{"formula": "W2C", "sg": "P-31m", "case": "Mg migration by the vacancy mechanism, on W's site, paired with a vacancy of W", "xc": "PBEsol on r2SCAN geometries", "remark": "not checked against measurements; activation energies built on it missed their lab check", "migration barrier within the (001) plane [eV]": 3.23, "upper bound on the migration barrier for three-dimensional diffusion [eV]": 3.33, "peak energy of the highest impurity–vacancy exchange step, measured from the most strongly bound impurity–vacancy pair [eV]": 1.50}
{"formula": "MoN", "sg": "Pnma", "case": "K migration by the vacancy mechanism, on Mo's site, paired with a vacancy of Mo, axes b < c < a", "xc": "optB86b-vdW on r2SCAN geometries", "remark": "not checked against measurements; the perfect host can distort, which makes this less sure; a structure wasn't relaxed in its final electronic state; activation energies built on it missed their lab check", "diffusion barrier along [010] [eV]": 3.03, "upper estimate of the hopping barrier for two-dimensional migration within the (100) plane [eV]": 3.28, "upper bound on the migration barrier for three-dimensional diffusion [eV]": 3.71, "peak energy of the highest impurity–vacancy exchange step, measured from the most strongly bound impurity–vacancy pair [eV]": 0.12}